Computed values

[DD-r²SCAN] baddeleyite-type hafnium dioxide, silicon-silicon pair (Si_Hf–Si_Hf), net spin 1 μB at charge -1 and 0 μB at charge -2 (remark: one charge is never the lowest (negative U)): trap level E_t − E_v (−/2−) = 5.39 eV, trap depth E_c − E_t (−/2−) = 1.19 eV
[DD-RSH-CAM] tetraboron carbide (space group Cm), manganese interstitial (Mn_i) (remark: a lower state may be missing; less sure for a partly filled d or f shell; this method missed its lab check): trap level E_t − E_v (2+/+) = 1.90 eV, trap depth E_c − E_t (2+/+) = 2.12 eV, trap level E_t − E_v (+/0) = 2.57 eV, trap depth E_c − E_t (+/0) = 1.44 eV, trap level E_t − E_v (0/−) = 3.21 eV, trap depth E_c − E_t (0/−) = 0.80 eV
[HSE] hafnium zirconate (space group Cmmm), barium substitutional on hafnium (Ba_Hf) (remark: the carriers may be the host's own; a charge may not be stable; the host's gap may be too narrow): trap level E_t − E_v (2+/+) = 0.62 eV, trap depth E_c − E_t (2+/+) = 4.74 eV
[r²SCAN] wurtzite ZnO (space group P63mc), Ga on Zn's site next to a vacancy of O, net spin 1 μB at charge +2 and 0 μB at charge +1 (remark: one charge is never the lowest (negative U); the pair isn't bound at some charges; one charge would lose its carrier to a band; this method missed its lab check): trap level E_t − E_v (2+/+) = -0.04 eV, trap depth E_c − E_t (2+/+) = 1.30 eV
[DD-r²SCAN] indium(III) phosphide, phosphorus-tin pair (P_In–Sn_In), in its lowest form at each charge (remark: the pair may not be bound): trap level E_t − E_v (3+/2+) = 0.50 eV, linear pressure coefficient of ε(+3/+2) − E_VBM = 8 meV/GPa, pressure coefficient of the depth of the (+3/+2) charge transition level below the conduction band edge = 80 meV/GPa
[r²SCAN with HSE06 band edges] zinc-blende ZnS (space group F-43m), niobium substitutional on zinc (Nb_Zn) (remark: less sure for a partly filled d or f shell; the host's gap may be too narrow): trap level E_t − E_v (2+/+) = 0.82 eV, trap depth E_c − E_t (2+/+) = 2.55 eV, trap level E_t − E_v (+/0) = 2.73 eV, trap depth E_c − E_t (+/0) = 0.65 eV
[r²SCAN with HSE06 band edges] MgZnO2 (space group Pmc2_1), nickel substitutional on zinc (Ni_Zn), an ordered alloy (remark: less sure for a partly filled d or f shell; the host's gap may be too narrow; this method missed its lab check): trap level E_t − E_v (+/0) = 1.79 eV, trap depth E_c − E_t (+/0) = 2.08 eV
[DD-RSH-CAM] B-niobia, strontium substitutional on niobium (Sr_Nb): trap level E_t − E_v (−/3−) = 2.45 eV, trap depth E_c − E_t (−/3−) = 2.36 eV
[r²SCAN] rutile TiO2 (space group P42/mnm), Cr on Ti's site, net spin 1 μB at charge +1 and 2 μB at charge 0 (remark: depends on the cell's size; this method missed its lab check): trap level E_t − E_v (+/0) = 0.53 eV, trap depth E_c − E_t (+/0) = 1.69 eV
[HSE] β-Ga2O3 (space group C2/m), Zr on Ga's site next to a vacancy of Ga, on the Ga site with 4 O neighbours at a mean 1.84 Å and the Ga site with 6 O neighbours at a mean 2.00 Å, net spin 1 μB at charge -1 and 0 μB at charge -2, in a metastable form at charge -1 and -2 (remark: one charge is never the lowest (negative U)): trap level E_t − E_v (−/2−) = 2.09 eV, trap depth E_c − E_t (−/2−) = 2.12 eV
[HSE] bixbyite scandium(III) oxide, nickel interstitial (Ni_i) (remark: a lower state may be missing; less sure for a partly filled d or f shell; the host's gap may be too narrow; this method missed its lab check): trap level E_t − E_v (2+/+) = 3.24 eV, trap depth E_c − E_t (2+/+) = 2.48 eV, trap level E_t − E_v (+/0) = 4.30 eV, trap depth E_c − E_t (+/0) = 1.41 eV
[r²SCAN with HSE06 band edges] Al7BN8 (space group Cm), gold substitutional on boron (Au_B), an ordered alloy (remark: spin-orbit coupling matters here, and is left out; less sure for a partly filled d or f shell; a charge may not be stable; a lower state may be missing; the host's gap may be too narrow): trap level E_t − E_v (2+/+) = 0.27 eV, trap depth E_c − E_t (2+/+) = 4.82 eV
[HSE] cubic dysprosium(III) oxide, platinum interstitial (Pt_i) (remark: a lower state may be missing; spin-orbit coupling matters here, and is left out; less sure for a partly filled d or f shell; a charge may not be stable; the host's gap may be too narrow; this method missed its lab check): trap level E_t − E_v (4+/3+) = 1.42 eV, trap depth E_c − E_t (4+/3+) = 4.04 eV, trap level E_t − E_v (3+/2+) = 1.44 eV, trap depth E_c − E_t (3+/2+) = 4.03 eV
[DD-RSH-CAM] cubic boron monoarsenide (space group F-43m), manganese interstitial (Mn_i) (remark: a lower state may be missing; less sure for a partly filled d or f shell; this method missed its lab check): trap level E_t − E_v (2+/+) = 0.76 eV, trap depth E_c − E_t (2+/+) = 1.03 eV, trap level E_t − E_v (+/0) = 1.30 eV, trap depth E_c − E_t (+/0) = 0.49 eV
[r²SCAN+rVV10] Sb on B's site beside an adatom of H in free-standing monolayer h-BN (remark: such values missed their lab check): trap level E_t − E_v (+/0) = 1.04 eV, (+1/0) transition level referenced to vacuum = -5.00 eV, trap level E_t − E_v (0/−) = 3.93 eV, (0/-1) transition level referenced to vacuum = -2.11 eV
[r²SCAN+rVV10 on r²SCAN geometries] an extra Ni atom in amorphous silicon oxycarbide with 9% C and no H, mean over cells' lowest sites (remark: not checked against measurements; the glass is a bond-switching model): trap level E_t − E_v (2+/+) = 0.99 eV, trap level E_t − E_v (+/0) = 2.32 eV, trap level E_t − E_v (0/−) = 3.61 eV
[HSE] monoclinic zirconium oxide, iridium substitutional on zirconium (Ir_Zr), net spin 2 μB at charge +1 and 1 μB at charge 0 (remark: the spin is unsure): trap level E_t − E_v (+/0) = 1.75 eV, trap depth E_c − E_t (+/0) = 3.54 eV
[r²SCAN] rutile stannic oxide, chromium substitutional on tin (Cr_Sn), in its lowest form at each charge (remark: the spin is unsure; not checked against measurements): trap level E_t − E_v (+/0) = 0.22 eV, linear pressure coefficient of ε(+1/0) − E_VBM = 9 meV/GPa, pressure coefficient of the depth of the (+1/0) charge transition level below the conduction band edge = 44 meV/GPa
[r²SCAN with HSE06 band edges + a polaron self-interaction correction] Ga3AlP4 (space group P-43m), calcium substitutional on aluminum (Ca_Al), an ordered alloy (remark: not converged with the cell's size; may be too deep; this method missed its lab check): trap level E_t − E_v (0/−) = 0.42 eV, trap depth E_c − E_t (0/−) = 1.86 eV
[HSE] beta-trisilicon tetranitride, tantalum interstitial (Ta_i), net spin 2 μB at charge +1 and 1 μB at charge 0: trap level E_t − E_v (+/0) = 3.73 eV, trap depth E_c − E_t (+/0) = 2.04 eV
[r²SCAN with HSE06 band edges] tausonite (strontium titanium oxide), beryllium substitutional on titanium (Be_Ti) (remark: the host's gap is unsure; the carriers probably lie mostly on the host's atoms): trap level E_t − E_v (2+/2−) = 0.99 eV, trap depth E_c − E_t (2+/2−) = 2.34 eV
[dielectric-dependent range-separated hybrid r²SCAN] Fe substituting for Mo next to O substituting for S in free-standing single-layer 2H-MoS2 (remark: a charge is only barely stable; such values missed their lab check): trap level E_t − E_v (−/2−) = 2.71 eV, trap depth E_c − E_t (−/2−) = 0.04 eV, (-1/-2) transition level referenced to vacuum = -3.95 eV
[DD-RSH-CAM] YAl3N4 (space group Cm), Ag on Y's site, an ordered alloy (remark: less sure for a partly filled d or f shell): trap level E_t − E_v (2+/0) = 1.43 eV, trap depth E_c − E_t (2+/0) = 2.83 eV, trap level E_t − E_v (0/−) = 1.90 eV, trap depth E_c − E_t (0/−) = 2.36 eV, trap level E_t − E_v (−/2−) = 2.52 eV, trap depth E_c − E_t (−/2−) = 1.73 eV
[rev-vdW-DF2] V_S–Ta_Hf defect complex in free-standing 1L 1T-HfS2 (remark: such values missed their lab check): trap level E_t − E_v (2+/+) = 0.57 eV, trap depth E_c − E_t (2+/+) = 0.65 eV, (+2/+1) transition level referenced to vacuum = -5.95 eV
[HISS] α-quartz silicon dioxide, carbon-phosphorus pair (C_O–P_Si), net spin 2 μB at charge +1 and 1 μB at charge 0 (remark: this method missed its lab check): trap level E_t − E_v (+/0) = 4.03 eV, trap depth E_c − E_t (+/0) = 4.94 eV
[rev-vdW-DF2] Y substitution at W paired with a neighbouring H adatom, free-standing 2D 2H-WS2 (remark: the same atoms are lower as another defect; such values missed their lab check): trap level E_t − E_v (+/0) = -0.19 eV, trap depth E_c − E_t (+/0) = 2.05 eV, (+1/0) transition level referenced to vacuum = -6.12 eV, trap level E_t − E_v (0/−) = 0.81 eV, trap depth E_c − E_t (0/−) = 1.05 eV, (0/-1) transition level referenced to vacuum = -5.12 eV
[HSE] hexagonal lanthanum(III) oxide, aluminum-zirconium pair (Al_La–Zr_La), in its lowest form at each charge (remark: not checked against measurements): trap level E_t − E_v (+/−) = 4.66 eV, linear pressure coefficient of ε(+1/-1) − E_VBM = 10 meV/GPa, pressure coefficient of the depth of the (+1/-1) charge transition level below the conduction band edge = -5 meV/GPa
[r²SCAN+rVV10 with HSE06 band edges] aluminium antimonide, selenium substitutional on antimony (Se_Sb) (remark: spin-orbit coupling matters here, and is left out; this method missed its lab check): trap level E_t − E_v (+/0) = 1.56 eV, trap depth E_c − E_t (+/0) = 0.20 eV; vs experiment: AlSb (F-43m): defect level below the conduction band = 0.147 eV (for Se, donor), defect level below the conduction band = 160 meV (for Se, donor, thermal activation energy, Hall data)
[DD-PBE0 on r²SCAN geometries] interstitially incorporated In in amorphous HfO2, mean over cells' lowest sites (remark: not checked against measurements; a learned potential made the glass; charge or spin leaves the guest in some cells): trap level E_t − E_v (+/0) = 4.77 eV
[HISS] zircon-type ZrSiO4, fluorine substitutional on oxygen (F_O), net spin 0 μB at charge +1 and 1 μB at charge 0 (remark: one charge is never the lowest (negative U); this method missed its lab check): trap level E_t − E_v (+/0) = 6.39 eV, trap depth E_c − E_t (+/0) = 1.03 eV
[DD-r²SCAN] rhombohedral lanthanum aluminum oxide, nitrogen-hydrogen pair (N_O–H_i), in its lowest form at each charge (remark: the pair may not be bound; not checked against measurements): trap level E_t − E_v (0/2−) = 5.67 eV
[HSE] InAl7N8 (space group Cm), Ir on In's site, an ordered alloy (remark: spin-orbit coupling matters here, and is left out; less sure for a partly filled d or f shell; the host's gap may be too narrow): trap level E_t − E_v (2+/+) = 1.60 eV, trap depth E_c − E_t (2+/+) = 2.94 eV, trap level E_t − E_v (+/0) = 2.31 eV, trap depth E_c − E_t (+/0) = 2.23 eV, trap level E_t − E_v (0/−) = 3.00 eV, trap depth E_c − E_t (0/−) = 1.54 eV